Calculations on Mo(CO)6 adsorbed on a full inhibitor layer of 3-hexyne (bound by hexyne → C6H9* + ½ H2; 3.4 per nm²) on bare W(110) (1.48 nm² cell, gas at 10 Pa) with transition-state theory on optB88-vdW//r2SCAN+rVV10 (remark: not checked against measurements; with estimated vibrations) yield a lg θ_eq for molecular adsorption at 250 °C, with no reactions considered of -8.1.